Calculated properties

DFT-PBEsol run on Cr1 O6 Sr2 Ti1 in P4/mmm, #123 finished: net magnetic moment μ = 0.20 μ_B/atom
DFT-PBE run on Ba1 Mn1 Sb2 in I4/mmm, #139, under biaxial strain of +1% in the (001) plane finished: net magnetic moment μ = 0.00 μ_B/atom
DFT-PBE run on Co3 Ni5 Ru2 in P-6m2, #187, with the lattice vectors of Ru2Co3Cu5 finished: net magnetic moment μ = 0.75 μ_B/atom
DFT-PBE run on L10 MnGa, moments aligned ferromagnetically finished: net magnetic moment μ = 1.21 μ_B/atom